Simulation summary

## NaHg$_2$SI in P4/mmm
PET-OMAD-S (machine-learned potential) results
remark: doubtful: the cell and its end members may not have kept one structure
E$_{mix}$ (ref. Na$_3$SI and Hg$_3$SI, both Pm$\bar{3}$m): -47.86 meV atom⁻¹